Calculated properties

Formula & Space group & Theory & Result \\
\hline
Ba2ZnSn & P21/m & r2SCAN & minimum zinc–tin bond distance d_min 2.95 Å; minimum barium–zinc bond distance d_min 3.50 Å \\
MnAuZn2 & Fm-3m, cubic & r2SCAN & μ_0M_s 0.80 T; spin polarisation at the Fermi level -16 % \\
orthorhombic potassium magnesium trichloride & - & HSE06 & calculated direct band gap 6.13 eV; calculated band gap with SOC 6.12 eV \\
KLi2CeBr6 & R3, rhombohedral & r2SCAN+U & convex hull distance ΔE_hull 45 meV/atom; crystal density 3.66 g/cm^3 \\
Sr3Sn2S7 & Pbam, orthorhombic & r2SCAN+SOC & r2SCAN gap with SOC 0.76 eV \\
Mg8Sn2Bi & C2/m, monoclinic & r2SCAN & B0 37 GPa \\
RbKNa2S2 & P4mm, tetragonal & r2SCAN+rVV10 & convex hull distance ΔE_hull 9 meV/atom; cohesive energy (E_coh) 2.99 eV per atom; crystal density 2.47 g/cm^3 \\
Pd5Cu2Au5 & C2/m, monoclinic & r2SCAN & ρλ along the worst axis 13.8 ×10⁻¹⁶ Ω m² \\
C9H6FNO3S & P-1, triclinic & r2SCAN+rVV10 & elastic tensor component C45 0.7 GPa; elastic tensor component C46 -0.3 GPa; elastic tensor component C56 0.7 GPa \\
Sr3Au4Al7 & C2/m, monoclinic & r2SCAN & 400–700 nm absorption cross section per volume of a sphere in water in the small-particle limit 18 μm²/μm³; 700–1350 nm absorption cross section per volume of a sphere in water in the small-particle limit 4.1 μm²/μm³ \\
RbK3F4 & Cmmm, orthorhombic & r2SCAN & me* 0.53 m0 \\
La4MgGa2 & R-3m, rhombohedral & r2SCAN & position of the reflectivity dip 630 nm; reflectance at the dip 52 % \\
MgCoSn4 & I4/mcm, tetragonal & r2SCAN & μ_0M_s 0.093 T; spin polarisation at the Fermi level 64 % \\
Y2Au3Si2 & C2/m, monoclinic & r2SCAN & colour parameter L* 77; color coordinate a* 1; CIELAB b* 0.00; C* (CIELAB color) 1 \\
La3Cu3Ag & C2/m, monoclinic & r2SCAN & formation enthalpy -0.2 eV per atom \\
Rh7Sn3B2 & Cmmm, orthorhombic & r2SCAN & DOS at EF with SOC 0.32 per eV per atom \\